crystal & space group & system & observed & theory & remark & result \\
\hline
TbNaSe2 & R-3m & - & - & rev-vdW-DF2 & 4f levels left out & theoretical band gap 1.7 eV \\
Cu4TiTe4 & I-42m & neutral Cu vacancy & - & DFT-r2SCAN & - & change of the net moment by a vacancy 0.00 μB \\
Ba4AgAuO6 & Cmcm & - & - & DFT-r2SCAN & - & density 7.17 g/cm³; energy above competing phases -19 meV/atom; cohesive energy 4.72 eV/atom \\
Zn17Ca2 & R-3m & (0001) slab & - & DFT-r2SCAN & on the CaZn3 side of (0001), C next to Ca, H to Ca and Zn & barrier to splitting gaseous CH4 in r2SCAN 1.692 eV; barrier to splitting adsorbed CH4 in r2SCAN 1.87 eV; transition-state energy for splitting CH4 in r2SCAN 1.69 eV \\
molybdenite (MoS2) & P63/mmc & - & bulk modulus 53.4 GPa & r2SCAN+rVV10 & - & bulk modulus 55 GPa \\
Hf2BBi & P63/mmc & point defect Al_i & - & DFT-r2SCAN & sensitive to the k-mesh & binding energy of one added Al atom -3.00 eV; voltage for one added Al atom -1.00 V \\
Y4Ba3O9 & R-3 & - & - & r2SCAN+rVV10 & - & formation energy -3.5 eV per atom \\
Ta5Ba2O9 & P4/mmm & (001) slab & - & RPBE & - & adsorption energy of C by RPBE 2.62 eV \\
scheelite-type LuAsO4 & - & - & - & DFT-r2SCAN & - & theoretical band gap 4.6 eV \\
SnTi3O8 & P2/m & (100) slab & - & DFT-r2SCAN & - & surface energy 1.1 J/m² \\
GaCu3S4 & I-42m & - & - & DFT-r2SCAN & - & bulk modulus 88 GPa \\
3R-NbS2 & - & scheme: MBD-FI, parts: layers & - & HSE06+TS (on r2SCAN+rVV10's structures) & - & exfoliation energy in HSE06+TS 35.6 meV/Å² \\